Simulation summary

Crystal; Space group; Case; Functional; Remark; Result; experiment
GeSb2S2Te2; R3m; two-dimensional crystal, 1-layer; LDA; -; energy of formation -0.13 eV per atom; -
In2AsP; P-4m2; -; GGA-PBE; -; volume 28.3 Å³ per atom; -
calcium fluoride (CaF2); -; (010)-oriented film, t ≈ 8 Å, outermost F atoms replaced with Br; PBE0@PBE; -; calculated smallest direct gap 4.665 eV; -
TiO2(B); C2/m; (100) surface, 17.6 Å film; GGA-PBE; -; electron affinity 4.72 eV; TiO2 (rutile, P42/mnm): electron affinity 4 eV (single crystal, vacuum-reduced n-type, derived using Au work function 4.9 eV, Au Schottky barrier height)
Sc2In2GaN5; R3m; N_i×, relative to the pure elements, supercell of 30 atoms; optB88-vdW; doubtful: it includes the strain energy of another functional's geometry; defect formation energy 3.23 eV; -
aluminium niobate (AlNbO4); Pbcn; (010) surface, film thickness 5.6 Å; GGA-PBEsol; -; electron affinity 3.55 eV; -
(110) SrMgSe2 surface; P4/mmm; film thickness 14.8 Å; revTPSS; doubtful: it includes the strain energy of another functional's geometry; surface energy 0.21 J/m²; -
(110) rutile tungsten dioxide surface; -; film thickness 14.0 Å; GGA-PBEsol; -; surface energy 1.72 J/m²; -
WMo3; Cmmm; -; WC; -; "density of states within about 0.2 eV of the Fermi level 0.601 states/eV per atom; mean Fermi velocity 7.276 10⁵ m/s"; -
(100) PdNiGe2 surface; Pmn21; film thickness 5.3 Å; PBE+rVV10L; doubtful: it includes the strain energy of another functional's geometry; surface energy 1.39 J/m²; -
Pt2GeSi; Pmma; (100) surface, 4.9 Å film; optB88-vdW; -; density of states within about 0.2 eV of the Fermi level 0.177 states/eV per atom; -
Ge2Sn3; C2/m; Ge_Sn× (next to 3 Ge and 1 Sn), supercell size: 30 atoms, chemical potential limit: Sn-rich; revPBE+D3(BJ); doubtful: it includes the strain energy of another functional's geometry; defect formation energy 0.09 eV; -
Sn2Ge3Si3; P3m1; Mn substituting for Si (site 3 of 3), 1 in 12; LDA; -; "lattice constant a 4.054 Å; lattice constant c 13.35 Å; mean distance from the doped site to its 4 nearest neighbours 2.380 Å; change in volume per atom -0.269 %"; -
(100) TiMoGe2Si2 surface; C2; film thickness 4.2 Å; vdW-DF-cx; -; work function 4.51 eV; -
Fe3Co2Ni; P-3m1; (11-20) surface, 8.0 Å film; r²SCAN+rVV10; doubtful: it includes the strain energy of another functional's geometry; surface energy 2.56 J/m²; -
Mg2Hg2SeS3; Fmm2; Br substituting for S (site 1 of 2), 1 in 12; WC; doubtful: it includes the strain energy of another functional's geometry; substitution energy 0.58 eV; -
(11-20) LiCrPBr surface; P3m1; film thickness 7.0 Å; HSEsol; -; net moment 0.75 μB per atom; -
ZrTi3Si4; Pm; Na substituting for Zr, under -2.4% of biaxial strain in the (100) plane (on the ordered crystal's own axes), 1 in 4; GGA-PBE; -; density of states within about 0.4 eV of the Fermi level 0.436 states/eV per atom; -
(11-20) 9R-zinc(II) sulfide surface; R3m; film thickness 3.7 Å; HSE06; -; electron affinity 2.58 eV; ZnS (zincblende, F-43m): electron affinity 3.9 eV
(100) AuCu surface; Pmmn; film thickness 4.2 Å; EAM (force field); -; surface energy 1.73 J/m²; -
(10-10) C14 Be2Fe surface; -; film thickness 3.6 Å; GGA-PBEsol; -; "mean distance to the nearest neighbour 2.126 Å; distance between the film's outermost nuclei 2.525 Å; shortest distance between two atoms 1.996 Å"; -
Sn6SiGeO16; Pmmm; -; LDA; -; energy of formation -2.14 eV per atom; -
cubic aluminum antimonide; -; V_Sb×, periodic cell with 32 atoms; r²SCAN; -; largest spin moment on one atom 0.051 μB; -
LaRu2Al2B; P4/mmm; neutral Ru-on-Al antisite, 24-atom cell; r²SCAN; -; density of states within about 0.4 eV of the Fermi level 0.502 states/eV per atom; -